Computed values

The band of the bend of OH bonded to Si (mixed with the Si-O stretch of OH bonded to Si; motion of the slab's own bonds; the lower in wavenumber of 2 such; one mode per cell) at the reacting site after the step O-Ru(C5H5)* + H2O → O-Ru(OH)* + CpH (earlier: RuCp2 binds at O-H and loses Cp as CpH) on (101) surface of α-cristobalite SiO₂ with 4.9 Q³ silanols/nm² (1.6 nm² cell) was studied in rev-vdW-DF2 (remark: such values missed their lab check in r2SCAN+rVV10; the product may have lower forms), where its harmonic normal-mode frequency equals 867 cm-1.
NO adsorbed on Rh(111) precovered with 1.9 acac per nm² (1.57 nm² cell, acac: acetylacetonate) was studied in r2SCAN+rVV10//rev-vdW-DF2 (remark: the same calculation in rev-vdW-DF2 missed its lab check on clean surfaces; the slab's lower magnetic state isn't used; the clean surface's cell may differ in width), where its ΔE_ads relative to the clean surface (positive = weaker adsorption) equals -0.07 eV.
decomposition of SiH₃CH₃* to CH₃* + SiH₃* on t-MoSi₂(112) with Si termination and a precoverage of 8.1 Cl/nm² (1.24 nm² cell) was studied in harmonic transition-state theory on optB88-vdW//rev-vdW-DF2 (remark: the same calculation in rev-vdW-DF2 missed its lab check on clean surfaces' barriers; the surface itself rearranges; the layer rearranges into a higher form than its reference, and a lower one may exist; the layer has a lower arrangement that the search missed; may include a further rebuilding of the surface), where its log10 of the reverse rate constant in s⁻¹ at 300 °C, per site at unit coverages equals -2.7.
An F atom (bonded to Hf; accepting an H bond from N; one of 4 alike) of intact adsorbed HfF4 on TiN(111), with a full layer of NH in the places of the next N (coverage 1.08 per nm²) was studied in PBEsol ΔSCF on r2SCAN+rVV10 geometries (remark: not checked against measurements; an idealized termination), where its F 1s BE shift (after adding the work function of the surface without adsorbates, reference: F attached to Hf in HfF₄ vapor) equals -6.36 eV.